crystal & system & method & remark & result \\
\hline
clean a-Al2O3 slab & surface Al atom (bonded to 3 O, and to C of the adsorbate; 0.2 Å below the adsorbate-free surface's top heavy atom) beside reacted GaMe3 (split into C2H6Ga (on O) and CH3 (on Al)), coverage 0.90 × 10¹⁴ cm⁻² & HSE06 ΔSCF on r²SCAN+rVV10 geometries & its lab check passed, but had no case like this; one small patch, and a learned potential made the glass; its calibration, in a metal, may not carry over; other products may be lower & EB(Al 2p3/2) (adsorbate-free surface E_vac = 0, calibrated to one experimental line) 78.95 eV \\
bare Al(111) & surface Al atom (bonded to 9 Al, and to I of the adsorbate; 0.2 Å above the adsorbate-free surface's top heavy atom; one of 2 alike) beside intact adsorbed SiH2I2, coverage 0.91 per nm² & PBEsol ΔSCF on r²SCAN+rVV10 geometries & its lab check passed, but had no case like this & EB(Al 2p3/2) (EF = 0, calibrated to one experimental line) 72.95 eV; ΔEB(Al 2p3/2) relative to the substrate line 0.31 eV \\